Re2IrB6 [Cmcm] by DFT-LDA → reflectance at a wavelength of 58.4 nm from time-dependent density functional theory 41.3 %, reflectance at a wavelength of 30.4 nm from time-dependent density functional theory 1.13 %, TDDFT absorption depth at 58.4 nm 5.5 nm, TDDFT absorption depth at 30.4 nm 29.3 nm
Re8RuOs [Amm2] by r²SCAN → reflectance at a wavelength of 58.4 nm from time-dependent density functional theory 47.6 %, reflectance at a wavelength of 30.4 nm from time-dependent density functional theory 0.35 %, TDDFT absorption depth at 58.4 nm 3.9 nm, TDDFT absorption depth at 30.4 nm 34.1 nm